Computed values

[optB88-vdW] MoSeTe (space group Pm, no. 6) (remark: doubtful): mean electron mass = 0.60 electron masses
[DFT (PBEsol)] In4SbP3 (space group P-43m, no. 215): volume = 28 Å³ per atom
[DFT (PBE)] rutile magnesium fluoride (0 0 1) (space group P4_2/mnm, no. 136), slab thickness = 9.3 Å: surface energy = 0.9 J/m²
[PET-OMat-S (machine-learned potential)] TaMoN2 (space group P3, no. 143), Sn(Mo) defect (site 2 of 3), 1 of 9 replaced: substitution energy = 3.5 eV
[DFT (PBEsol)] MnFeCo2 (space group Imm2) (remark: doubtful): density of states within about 0.2 eV of the Fermi level = 0.806 states/eV per atom
[r²SCANh+D4] Ba3CaF4Cl4 (space group I4mm, no. 107): computed widest gap near the Fermi level = 6.688 eV, computed gap between filled and empty levels = 6.688 eV
[DFT (PBEsol)] HfW2NbO8 (space group P2/m, no. 10), V(O)^{0} defect (next to 2 Nb and 1 W), supercell size: 24 atoms: density of states within about 0.4 eV of the Fermi level = 0.363 states/eV per atom
[DFT (PBE)] NaCu3TiSe4 (space group P-43m, no. 215), Mg(Na) defect, 1 of 4 replaced: net spin moment of the cell = 0.979 μB, largest spin moment on one atom = 0.172 μB
[DFT (PBEsol)] Sc3In2N5 (1 0 0) (space group C2/m, no. 12), slab thickness = 18.4 Å: work function = 5.1 eV
[rVV10] SnGe3I8 (space group R-3m, no. 166), 2D slab, 1L: electron affinity = 4.0 eV
[PET-OMat-S+D3(BJ) (machine-learned potential)] TiSn2S6 (space group C2/m, no. 12) (remark: without LO-TO splitting): top optical phonon = 348 cm⁻¹
[DFT (PBEsol)] beta-diniobium nitride, W(Nb) defect, 1 of 18 replaced: lattice constant a = 5.257 Å, lattice constant c = 4.938 Å, mean distance from the doped site to its 3 nearest neighbours = 2.110 Å, change in volume per atom = -0.531 %
[MACE-MPA-0 (machine-learned potential)] Hg2OI (space group C2/c) (remark: doubtful: it includes the strain energy of another functional's geometry): energy of formation = -0.4 eV per atom
[RPBE] ZrHfO4 (0 0 1) (space group P2/c, no. 13), slab thickness = 5.3 Å: ionization potential = 5.4 eV
[DFT (PBEsol)] Ta3V2C5 (space group Immm, no. 71): volume = 10 Å³ per atom
[DFT (r2SCAN)] titanium dioxide(B) (space group C2/m, no. 12), N(O) defect (site 3 of 4), 12.5% N-doped: net spin moment of the cell = 1 μB, largest spin moment on one atom = 0.597 μB
[PET-OMat-S (machine-learned potential)] Fe3Ni2Au3 (space group P2/m, no. 10) (remark: doubtful: the cell and its end members may not have kept one structure): energy of mixing from Fe3Ni5 and Fe3Au5 in the P2/m structure = 13.93 meV/atom
[DFT (PBE)] MoGeSi (1 1 0) (space group I4mm, no. 107), slab thickness = 4.6 Å: mean distance to the nearest neighbour = 2.530 Å, distance between the film's outermost nuclei = 2.622 Å, shortest distance between two atoms = 2.474 Å
[PET-OMat-S+D3(BJ) (machine-learned potential)] Cd2HgZnTe4 (space group C2, no. 5): volume = 33 Å³ per atom
[HSE06@PBE] KMgSb (1 0 0) (space group P4/nmm, no. 129), slab thickness = 14.5 Å: electron affinity = 2.4 eV
[HSE06@PBE] magnesium telluride, (001)-cut slab, ca. 12 Å thick: computed smallest direct gap = 1.717 eV
[optB88-vdW] SnPtSe4 (space group C2/m, no. 12), 2D slab, 1L (remark: doubtful: it includes the strain energy of another functional's geometry): energy of formation = -0.3 eV per atom
[DFT (PBEsol)] V2SeS (1 0 0) (space group Pmmn, no. 59), slab thickness = 4.8 Å: work function = 4.3 eV
[HSE03] Ga3Al5P8 (space group P3m1, no. 156), Si(P) defect (next to 2 Al and 2 Ga), 1 of 16 replaced: computed widest gap near the Fermi level = 1.569 eV, computed gap between filled and empty levels = 0.000 eV
[PBE+D3(BJ)] TiSn2Se6 (space group R-3, no. 148), 2D slab, 2-layer-thick film (remark: doubtful: the cells may differ in a second way, such as a distortion that only some of them made, so their differences needn't come from the stated change): mean distance to the nearest neighbour = 2.601 Å, height between the outermost atoms = 9.127 Å, mean spacing of the layers = 5.992 Å
[optB88-vdW] AlB2P3 (space group P3m1, no. 156), Pb(Al) defect, 1 of 4 replaced: computed gap between filled and empty levels = 0.000 eV
[DFT-LDA] Zr2Se3S3 (space group Pm, no. 6), 2D slab, 2-layer-thick film: computed band gap = 0.2 eV
[PET-OMAD-S (machine-learned potential)] CuSc (space group Cmcm, no. 63): energy of formation = -0.2 eV per atom
[DFT (PBE)] WMo, (100) film, about 8 Å thick, with Nb for the outermost Mo: mean distance to the nearest neighbour = 2.676 Å, height between the outermost atoms = 6.426 Å, distance from a replaced site to the nearest atom of the rest of the film = 2.756 Å
[DFT (PBE)] cryolite-type Na3ScCl6, Ti(Sc) defect, 1 of 4 replaced: net spin moment of the cell = 1 μB, largest spin moment on one atom = 0.803 μB
[DFT (PBEsol)] Pb3S2Se (space group I4/mmm, no. 139), Cl(S) defect, 1 of 10 replaced: lattice constant a = 4.238 Å, lattice constant c = 17.97 Å, mean distance from the doped site to its 6 nearest neighbours = 3.131 Å, change in volume per atom = 0.953 %
[r²SCAN+SOC] RbAu4In2 (1 0 1) (space group I4/mcm, no. 140), slab thickness = 15.1 Å: work function = 3.5 eV